Q: What does r2SCAN give for a-InGaZnO4:O_i (charge 0, as a peroxide ion, with O bonded to Ga at 1.85 Å, In at 2.28 Å, In at 2.29 Å, and O bonded to Zn at 1.96 Å, In at 2.22 Å) (remark: a learned potential made the glass)?
A: The d(O–O) is 1.451 Å, the ω_max of the defect (harmonic, host fixed) is 946 cm^-1 and the mean Bader charge on those oxygen atoms is -0.71 e.

Q: What does ωB97M-V/SMD//B3LYP-D4 give for Si–N bond cleavage in Si(NH2)3-NHSi(NH2)3 (silicon nitride cluster model) via acid hydrolysis with aqueous H3O⁺ (3 further explicit waters, etchant at 1 mol/L, associative path) (remark: this method missed its lab check)?
A: The relative electronic energy of the product complex (separated reactants set to zero) is -224.0 kJ mol⁻¹.

Task: estimate the r2SCAN+rVV10//rev-vdW-DF2 result for the dissociation step *Al(CH3)F → *AlF + *CH3 on the (111) facet of Rh (remark: the same calculation in rev-vdW-DF2 missed its lab check; the slab's lower magnetic state isn't used).
Answer: activation barrier relative to the adsorbed reactant 0.02 eV

Task: estimate the r2SCAN result for ZrSi2 (Cmcm) (remark: not checked against measurements).
Answer: open-sheet share of the Fermi surface area 85 % and S_e,closed/S_FS (area ratio, closed electron pockets to total Fermi surface) 15 %

Q: What does PBEsol (partly with r2SCAN force constants) + T-matrix and Boltzmann transport give for H replacing O (H_O) in beta-gallium oxide (threefold (two tetrahedral Ga neighbors) O site, charge +1, no free-carrier scattering, 1e20 defects/cm³) (remark: the same calculation in r2SCAN missed its lab check on dopants that give free carriers; the longest shear waves are probably too slow)?
A: The mean rate of pure mass-difference scattering of phonons by defects at 1 THz is 0.0038 ns⁻¹.

Task: estimate the r2SCAN+rVV10 result for CdMe2 adsorbed on bare Cu(111) (coverage 1.14 per nm², reacted: split into CdCH3 (on Cu) and CH3 (on Cu), 1 Cd-C bond opened) (remark: this method missed its lab check; other products may be lower).
Answer: reactive chemisorption energy, gas-phase reference (negative = exothermic) -1.68 eV

Task: estimate the rev-vdW-DF2//r2SCAN+rVV10 result for N2 on the 2×1 reconstructed Si(100) surface terminated by one Cl per dimer atom (coverage 0.85 per nm², intact) (remark: not checked against measurements).
Answer: ΔE_ads (negative means binding) -0.08 eV

Q: What does PBE0-D3(BJ)//ωB97X-D3(BJ) give for the gas-phase addition reaction of WO2Cl2 with Si2H6 giving W(SiH3O)2Cl2 (remark: not checked against measurements; spin-contaminated; strong spin-orbit coupling is left out)?
A: The enthalpy of the singlet transition state relative to the separated reactants at 298 K is 184.1 kJ mol⁻¹.

Task: estimate the scalar-relativistic r2SCAN result for the Br–Nb pair (neutral atoms, isolated) (lowest electronic state found, spin-unrestricted).
Answer: ⟨S**2⟩ at r = 0.7 Å 0.00, ⟨S**2⟩ at r = 0.8 Å 0.00, ⟨S**2⟩ at r = 0.9 Å 0.00, ⟨S**2⟩ at r = 1 Å 0.00, ⟨S**2⟩ at r = 1.1 Å 0.00 and ⟨S**2⟩ at r = 1.2 Å 2.01

Q: What does CCSD(T)//ωB97X-D3(BJ) give for the TiHF2⁻ + F dissociation channel of electron attachment to an isolated TiHF3 molecule (remark: not checked against measurements)?
A: The 0 K thermochemical threshold energy is 4.96 eV.

Q: What does r2SCAN ΔSCF on r2SCAN+rVV10 geometries give for a Cl atom (in Cl3Zr; bonded to Zr) of the adsorbed product of the step O-H* + ZrCl4 → O-ZrCl3* + HCl on hydroxylated wurtzite ZnO(0001), with 5.6 bridging OH per nm² (coverage 0.92 per nm²) (remark: not checked against measurements; the slab has an unscreened polarization field; the product may have lower forms)?
A: The Cl 2p3/2 XPS chemical shift referenced to the Cl atom bonded to Zr in the free ZrCl4 molecule is -4.18 eV, the Cl 2p3/2 BE shift, initial-state part (reference: Cl bonded to Zr in gas-phase ZrCl4) is -3.27 eV and the core-hole screening part of the Cl 2p3/2 CLS relative to Cl bonded to Zr in an isolated ZrCl4 molecule is -0.91 eV.

Task: estimate the PBE0-D3(BJ) result for gaseous CoCp2 (remark: a ground state's spin is unsure).
Answer: shortest Co-C bond length (center to ligand) 2.072 Å, longest Co-C bond length, centre to ligand 2.133 Å, intrinsic atomic orbital partial charge on the central cobalt 0.94 e and atoms-in-molecules (AIM) charge of the central Co atom 0.75 e

Task: estimate the RPBE//rev-vdW-DF2 result for CH2* + NH2* formation from CH2NH2* on the (210) plane of TiSi with a terminating Si layer (unit cell edges b < c < a) (remark: not checked against measurements).
Answer: reaction energy at infinite separation of the adsorbed species -0.52 eV

Task: estimate the r2SCAN-D4//ωB97X-D3(BJ) result for ion-pair dissociation of gaseous MgI into Mg⁺ and I⁻ by electron impact (remark: not checked against measurements).
Answer: 0 K thermochemical threshold energy 6.60 eV

Q: What does r2SCAN+rVV10 give for Ru on free-standing 1L h-BN with a single-ring hexavacancy (where it lands) (remark: this method missed its lab check)?
A: The out-of-plane distance from the centre plane of the sheet is 0.00 Å.

Q: What does PBEsol ΔSCF on r2SCAN+rVV10 geometries give for a surface Ru atom (bonded to 9 Ru, and to O and Al of the adsorbate; level with the adsorbate-free surface's top heavy atom) beside intact adsorbed AlMe2(OiPr) on bare Ru(0001) (coverage 0.99 per nm²) (remark: its lab check passed, but had no case like this; at best metastable, as a reacted form is lower)?
A: The Fermi-referenced Ru 3d5/2 XPS binding energy calibrated to a single measured peak is 279.87 eV and the Ru 3d5/2 CLS relative to the substrate component is -0.12 eV.

Q: What does optB88-vdW//rev-vdW-DF2 give for monoclinic HfO2 (P21/c) (remark: not checked against measurements)?
A: The formation energy per atom is -3.77 eV per atom.
Measurements on it find a formation enthalpy of -1144.7 kJ/mol (monoclinic, 298 K).

Q: What does transition-state theory on optB88-vdW//r2SCAN+rVV10 (no better than guessing on published processes) give for the initial uptake of (2,4-dimethylpentadienyl)(ethylcyclopentadienyl)ruthenium after the inhibitor acetylacetone (enol) (100 Pa; a full layer wherever it stays) on clean Ru(0001) compared with amorphous SiO2 with an OH density of 4.1 nm⁻² (precursor at 10 Pa) (remark: r2SCAN+rVV10 missed its lab check on sticking probabilities; first steps on ideal surfaces, not a film's selectivity; one patch of a glass that a learned potential made; the slab has a lower form; this approach missed its lab check on selectivity; uptake on Ru(0001) may be too high; uptake on SiO2 is rough)?
A: The log10 of the Ru(0001)/SiO2 uptake rate ratio at 250 °C is -4.5 and the log10 of the Ru(0001)/SiO2 uptake rate ratio at 350 °C is -4.7.

Q: What does RPBE//rev-vdW-DF2 give for O1-cobalt dioxide (remark: not checked against measurements; has imaginary modes; open d shells are described poorly without a U)?
A: The Gibbs free energy of formation at 200 °C from solid Co and O2 gas at 1 bar (harmonic approximation) is -0.368 eV per atom, the Gibbs free energy of formation at 300 °C from solid Co and O2 gas at 1 bar (harmonic approximation) is -0.306 eV per atom and the Gibbs free energy of formation at 400 °C from solid Co and O2 gas at 1 bar (harmonic approximation) is -0.245 eV per atom.

Q: What does HSE06+rVV10 on r2SCAN+rVV10 geometries give for one Ti atom on free-standing monolayer 1H-MoSe2 with two neighbouring empty Se columns (where it lands, in a periodic sheet of 77 atoms)?
A: The HOMO energy relative to the vacuum level on the atom's side is -5.41 eV and the bottom empty electronic level, measured from the vacuum level on the side where the atom sits is -4.65 eV.

Task: estimate the LAK on r2SCAN geometries result for an O atom (bonded to 4 In at 2.15 to 2.22 Å) in non-crystalline In-Zn oxide of metal composition In:Zn = 2:1 (defect-free, quenched sample 2) (remark: such values missed their lab check; a learned potential made the glass; the sign means little, as η is near 1).
Answer: NQCC C_Q for ¹⁷O -1.90 MHz

Q: What does ωB97M-V//ωB97X-D3(BJ) give for the gas-phase dissociative electron attachment e⁻ + Mo(EtCp)(CO)2(NO) → Mo(EtCp)(CO)2 + NO⁻ (remark: not checked against measurements)?
A: The 0 K thermochemical threshold energy is 2.98 eV.

Task: estimate the RPBE//rev-vdW-DF2 result for the reaction CH3CH2CH2* → CH3CHCH2* + H* on Al-terminated Al3Ta(110) (remark: not checked against measurements).
Answer: reaction energy at infinite separation of the adsorbed species 0.89 eV

Q: What does ωB97M-V//ωB97X-D3(BJ) give for the gas-phase ion-pair formation e⁻ + Ta(NMe2)3 → Ta(NMe2)2⁺ + NMe2⁻ + e⁻ (remark: not checked against measurements; a ground state's spin is unsure; spin-contaminated)?
A: The 0 K thermochemical threshold energy is 8.98 eV.

Q: What does r2SCAN on HSE06 geometries give for a H interstitial defect paired with a lattice vacancy (H_i–V_C) in cubic diamond (carbon) (charge 0, spin 3/2, about C3v symmetry, nucleus: C with 3 C at 1.49 Å, with the most spin, mean of 3 alike) (remark: a state with opposed spins is lower; not HSE06's ground state)?
A: The local spin population from Voronoi analysis is 0.652 electrons.

Task: estimate the r2SCAN+rVV10 result for HCOOH on the hydroxylated (0001) surface of hexagonal La2O3 carrying 10.0 OH groups per nm² (coverage 0.83 per nm², intact) (remark: not checked against measurements; one of several forms of this termination; the surface is metastable, as it has a lower form; at best metastable, as a reacted form is lower in r2SCAN+rVV10; a bond of the surface opens).
Answer: ΔE_ads (negative means binding) -0.68 eV

Q: What does RPBE//rev-vdW-DF2 give for CH3C adsorbed on Al/Ir-terminated IrAl(110) (1.02 nm² cell) (remark: not checked against measurements)?
A: The average formation energy per adsorbate at a coverage of 9.8 nm⁻², relative to gas-phase CH4 and H2 is 3.43 eV.

Task: estimate the scalar-relativistic MP2 result for an isolated pair of neutral O and Ba atoms (lowest electronic state found, relative to the separate atoms) (remark: not checked against measurements).
Answer: interaction energy at a separation of 1.1 Å 37.25 eV, interaction energy at a separation of 1.2 Å 19.57 eV, interaction energy at a separation of 1.3 Å 9.013 eV, interaction energy at a separation of 1.4 Å 2.685 eV, interaction energy at a separation of 1.5 Å -1.139 eV and interaction energy at a separation of 1.6 Å -3.463 eV

Q: What does r2SCAN + Landauer transport give for the (212) twin plane boundary in C11b-phase MoSi2 (remark: this method missed its lab check on pure metals' clean boundaries; sensitive to the cell, as the crystal has few channels)?
A: The areal resistance is 12.5 fΩ m², the mean reflection coefficient for electrons is 60.9 % and the Landauer conductance divided by cross-sectional area is 0.04865 ×10¹⁵ S/m².

Q: What does PBE0-D3(BJ) give for gaseous MoHF4?
A: The dipole moment μ is 0.35 D, the energy of the highest occupied molecular orbital is -7.91 eV, the theoretical HOMO–LUMO gap is 3.72 eV, the zero-point correction is 42.7 kJ mol⁻¹, the standard molar entropy at 298 K is 340 J/(mol K) and the strongest IR band position (harmonic) is 690 cm^-1.

Q: What does r2SCAN-D4//ωB97X-D3(BJ) give for the gas-phase dissociative ionization e⁻ + BCl2(OMe) → BCl(OMe)⁺ + Cl + 2 e⁻ (remark: not checked against measurements)?
A: The 0 K thermochemical threshold energy is 11.76 eV.

Q: What does rev-vdW-DF2 give for the reaction Al(CH3)3I* + ScI2* → Al(CH3)2I* + Sc(CH3)I2* on Al/Sc-terminated Al3Sc(111) (remark: this method missed its lab check; an adsorbate has partly split; the saddle is only one stage's, and another may be higher; DFT didn't follow the whole path)?
A: The E_act vs. separately adsorbed reactants is 0.25 eV.